Simulation summary

Si: the Si(001) surface with 1 C, 1 O and 2 H added, structure ccb472
functional: DFT-r2SCAN
energy from the start: -0.60 eV